Within r²SCAN, L12 TaRh3 is found to have a resistivity temperature coefficient α at 300 K of 0.37 % per K, an electrical resistivity at 77 K of 1.1 micro-ohm cm, a ρ_wire (8 nm, 300 K, best of three axes) of 20 micro-ohm cm, an electronic mean free path λ at T = 300 K weighted by contribution to the current of 14 nm, a τ_Drude (300 K) of 18 fs and a Wiedemann–Franz electronic thermal conductivity at 300 K of 87 W m-1 K-1.
tetragonal Nb5Se4 (niobium selenide) [I4/m, #87] was studied in r²SCAN, where its wavenumber shift per unit pressure of the highest-lying mode equals 2.8 cm-1/GPa, its Grüneisen parameter γ_i of the highest-wavenumber mode equals 1.33, its γ_min for phonon modes with ω ≥ 50 cm-1 equals 0.0 and its bulk modulus (K) equals 122 GPa.